First-principles data

formula & system & theory & remark & reactive adsorption energy from the gas (negative if exothermic) [eV] \\
\hline
adsorbed ClF3 on unpassivated Si(100) with a p(2×2) buckled-dimer reconstruction & coverage 0.85 per nm², reacted: split into Cl (on Si) and 3 × F (on Si), 3 Cl-F bonds opened & ωB97M-V//r2SCAN+rVV10 & the same calculation in r2SCAN+rVV10 missed its lab check & -15.73 \\